{"formula": "W2IrNi", "sg": "No. 47", "xc": "DFT-PBEsol", "density of states within about 0.4 eV of the Fermi energy [states/eV per atom]": 0.677, "maximum phonon frequency at Γ (simulation cell) [cm-1]": 241.9}
{"formula": "Na2GaF5", "sg": "No. 123", "xc": "r2SCAN+SOC", "electron effective mass m* [m₀]": 0.58}
{"formula": "C3IN", "sg": "No. 11", "xc": "rVV10", "computed smallest valence-to-conduction band gap at the same k-point [eV]": 2.946}
{"formula": "NbZn6Sn", "sg": "No. 123", "xc": "DFT-r2SCAN", "average volume per atom [Å³/atom]": 16.3}